Simulation summary

Q: What does r²SCAN+rVV10 give for LaAtBr$_{2}$ (space group P2$_{1}$/m, No. 11)?
A: The main component V$_{zz}$ of the EFG tensor at La is 3.33 ×10²¹ V/m², the asymmetry parameter η of the La EFG tensor is 0.98, the magnitude of C$_{Q}$(La) is 16.6 MHz, the highest pure quadrupole resonance frequency of lanthanum is 3.18 MHz, the main component V$_{zz}$ of the EFG tensor at At is -19.1 ×10²¹ V/m² and the asymmetry parameter η of the At EFG tensor is 0.94.

Task: estimate the r²SCAN+U result for MgNiPdF$_{6}$ (space group P4$_{2}$nm, No. 102).
Answer: shortest Mg–F bond length 1.99 Å, shortest Ni–F bond length 2.01 Å and shortest Pd–F bond length 2.15 Å